Calculated properties

AgPbBr₃ (No. 6) by LDA -> calculated widest gap near the Fermi level 1.879 eV, calculated gap between filled and empty levels 1.879 eV
Mg₇In₂(0001) (No. 162), d_slab = 7.8 Å by HSE06 -> calculated band gap 0.00 eV
Hf₄Ti₄Ni₃Pd (No. 6) by PBEsol -> formation energy -0.35 eV per atom
PbCd₂Hg₂Se₅ (No. 1), V(Hg)× defect (site 2 of 2), 30-atom supercell by PBEsol -> mean outward shift of the defect site's first shell of neighbours -0.163 Å, largest shift of a host atom 0.454 Å
VCoAs(001) (No. 62), d_slab = 10.3 Å by PBEsol+DMFT -> largest lasting moment of a d shell in the paramagnet 1.342 μB, largest instantaneous moment of a d shell 2.308 μB, mass enhancement of the quasiparticles 1.974
HfTiRh6 (P4/mmm), neutral Hf vacancy, 32-atom cell, from the pure elements by PET-MAD-S 1.6 (machine-learned potential) -> formation energy 5.71 eV
La₂GeI₂ (No. 166), free-standing 2D crystal, layer count 1 by LDA -> electron affinity 4.86 eV
ZrTi₂N₃ (No. 164), Hf(Zr) defect, on 1 of 8 sublattice sites by r2SCAN -> substitution energy 0.00 eV
PuRu₂Si₂ (No. 139), Ge(Si) defect, on 1 of 10 sublattice sites by PBEsol -> substitution energy 0.61 eV
Ga6AlN7 (R3m), Si substituting for N (site 1 of 7), 14.3% Si by LDA -> calculated gap between filled and empty levels 0.000 eV
Y₄N₂S₂Se (No. 12) by HSE06 -> calculated widest gap near the Fermi level 2.287 eV, calculated gap between filled and empty levels 2.287 eV
YScCu (P31m), neutral Y vacancy, 27-atom cell by BEEF-vdW -> density of states within about 0.4 eV of the Fermi level 1.029 states/eV per atom